Calculated properties

Calculations on a neutral Cl vacancy (site 2 of 2) in KLaIn2Cl6 (R3) (30-atom cell) with HSE06 yield a theoretical max. energy gap near E_F of 2.470 eV, a theoretical electronic gap between occupied and empty levels of 1.032 eV, a net magnetic moment of the simulation cell (spin only) of 1 μB and a largest local spin magnetic moment μ_spin of 0.146 μB. Calculations on SrPtTeO₆ (P312, #149) with MACE-MPA-0 (machine-learned potential) yield a c44 of 31.95 GPa, a Voigt-Reuss-Hill Poisson ratio ν_VRH of 0.309, a longitudinal wave speed c_L in a polycrystal of 4.851 km/s, a S-wave velocity of the polycrystalline material of 2.549 km/s and a Debye temperature from elastic wave velocities of 345.4 K. Calculations on a zinc substitutional on silver (ZnAg) in Heusler ScAg₂In (1 of 16 replaced) with r²SCAN yield a cell length a of 6.730 Å, a mean dopant–neighbour distance over the 8 closest atoms of 2.889 Å and a relative change in volume per atom of -0.418 %. With HSE06, we obtain for Ca₂Ag₄Al₅ (Fmmm, #69) an average DOS within approximately ±0.4 eV of the Fermi level of 0.262 states/eV per atom.